DFT results

1. Mn11Pd21 (0 0 1) in P4/mmm, tetragonal: r²SCAN γ_surf 1.70 J/m2
2. ordered lithium ferrite (LiFe5O8): r2SCAN+U magnetization M 0.36 μB per atom [observed: saturation moment per atom = 0.34 μB (absolute saturation, 0 K)]
3. CsFeMoO5 in Cmcm, orthorhombic: r²SCAN maximum local magnetic moment 3.42 μ_B, μ_0M 0.00 T, energy by which FM order is favored over the best competing order -443 meV per magnetic atom
4. Sm16AsS15 in Im-3m, cubic: r²SCAN E_form -2.28 eV atom⁻¹